DFT results

UScCl6 in C2/m by r²SCAN+rVV10 → electron effective mass m_e* at 5° to [101] 1.6 m_0, effective mass of electrons along the crystallographic b axis 2.8 m_0, electron effective mass m_e* at 4° to [10−1] 7.3 m_0
Ba2GeBi2 in P21/c by r²SCAN+rVV10 → conduction-band effective mass at 7° from the c axis 0.22 m_0, m_e* at 7° from the (100) plane normal 0.80 m_0, effective mass of electrons along the crystallographic b axis 1.1 m_0
HfRb2Se3 in Cmcm by r²SCAN+rVV10 → c-axis electron effective mass 0.23 m_0, m_e* along a 2.3 m_0, effective mass of electrons along the crystallographic b axis 8.0 m_0
MnZnSi2O6 in C2/c by r²SCAN+U → electron mass 14° off the ab-plane normal 0.41 m_0, effective mass of electrons along the crystallographic b axis 0.48 m_0, electron effective mass in a direction tilted 14 degrees from the a axis 0.52 m_0
Al4Y2Ba6O15 in P2/c by r2SCAN → m_e* along a 0.46 m_0, effective mass of electrons along the crystallographic b axis 0.77 m_0, c-axis electron effective mass 1.1 m_0
C14H14Mn2N2O16P2 in P-1 by r²SCAN+rVV10 → electron effective mass m_e* at 8° to [110] 0.97 m_0, electron effective mass m_e* at 2° to [1−10] 3.3 m_0
CaZnS2O8 in P-3 by r2SCAN → m_n* parallel to the (001) plane 0.54 m_0, c-axis electron effective mass 0.55 m_0
Nb2SrCs2O7 in C2/m by r2SCAN → m_e* along a 0.37 m_0, effective mass of electrons along the crystallographic b axis 0.41 m_0
Na2NiO3 in Fddd by r²SCAN+U → c-axis electron effective mass 2.9 m_0, effective mass of electrons along the crystallographic b axis 3.7 m_0, m_e* along a 4.6 m_0
Co2PaO6 in P-31m by r²SCAN+U → m_n* parallel to the (001) plane 8.6 m_0, c-axis electron effective mass 40 m_0
Na2TeF6 in P-31m by r2SCAN → m_n* parallel to the (001) plane 1.3 m_0, c-axis electron effective mass 1.4 m_0
Fe2Cu2Ba3O5Se2 in I4/mmm by r2SCAN → m_n* parallel to the (001) plane 13 m_0
BiPbFr in Imm2 by r²SCAN+rVV10 → m_e* along a 0.095 m_0, effective mass of electrons along the crystallographic b axis 2.3 m_0, c-axis electron effective mass 5.5 m_0
K2NaH2IO6·4H2O in P-1 by r²SCAN+rVV10 → electron effective mass m_e* at 12° to [011] 0.76 m_0, m_e* at 15° from the (100) plane normal 0.88 m_0, m_e* at 21° from b 0.95 m_0
C2H6N2S in P-1 by r²SCAN+rVV10 → electron mass 10° off the ab-plane normal 1.6 m_0, electron effective mass m_e* at 10° to [1−10] 3.6 m_0, electron effective mass m_e* at 2° to [110] 14 m_0
Tl3Cr2Cl9 in P63/mmc by r²SCAN+U+rVV10 → m_n* parallel to the (001) plane 3.0 m_0
BaCo4Sb2O12 in I4/m by r²SCAN+U → m_n* parallel to the (001) plane 3.9 m_0, c-axis electron effective mass 1.6 m_0
Bi2Mn2Ca in P21/m by r2SCAN → electron mass 16° off the ab-plane normal 0.46 m_0, effective mass of electrons along the crystallographic b axis 1.4 m_0, electron effective mass in a direction tilted 16 degrees from the a axis 3.3 m_0
Mo2CeKO8 in P-3m1 by r²SCAN+U → m_n* parallel to the (001) plane 2.0 m_0, c-axis electron effective mass 30 m_0
SnErKBr6 in P312 by r²SCAN+rVV10 → m_n* parallel to the (001) plane 1.7 m_0, c-axis electron effective mass 2.1 m_0
Ba5HB3O9 in C2221 by r2SCAN → c-axis electron effective mass 1.0 m_0, m_e* along a 2.1 m_0, effective mass of electrons along the crystallographic b axis 17 m_0
Ho2(CO3)(OH)4 in P21/c by r²SCAN+rVV10 → electron effective mass m_e* at 20° to [101] 0.84 m_0, m_e* perpendicular to that axis 0.58 m_0
C3H8ClNO2 in P212121 by r²SCAN+rVV10 → m_e* along a 6.7 m_0, c-axis electron effective mass 14 m_0
RbTlBe2F6 in Imma by r2SCAN → m_e* along a 0.31 m_0, effective mass of electrons along the crystallographic b axis 15 m_0, c-axis electron effective mass 21 m_0